DFT results

With DFT (r2SCAN), we obtain for IrRhMg6Sr2 (Fm-3m, no. 225) an electrons per atom (filled shells, Rh 4d) of 9.2, a band centre from the Fermi level (filled shells, Rh 4d) of -2.32 eV, an electrons per atom (filled shells, Ir 5d) of 8.9 and a band centre from the Fermi level (filled shells, Ir 5d) of -2.35 eV.

With r²SCAN+rVV10, we obtain for ThRb2Br5Cl (I4mm, no. 107) an electron density of states mass of 8.4 m_e, an effective density of conduction states at 300 K of 6.1e+20 per cm³, a distance to the next conduction band of 0.19 eV, a hole mass of 1.8 m_e, a hole density of states mass of 6.1 m_e and an effective density of valence states at 300 K of 3.8e+20 per cm³.

With r²SCAN+U, we obtain for NiMg7Si4O16 (P-1, no. 2) a bulk over shear modulus of 1.63, a longitudinal sound speed of 8.44 km/s, a transverse sound speed of 4.91 km/s, a mean sound speed of 5.45 km/s, a Debye temperature of 745 K and a minimum lattice thermal conductivity of 2.1 W/(m K).

Calculations on antifluorite K2PtCl6 (Fm-3m) with r²SCAN+rVV10 yield a bulk modulus of 22 GPa.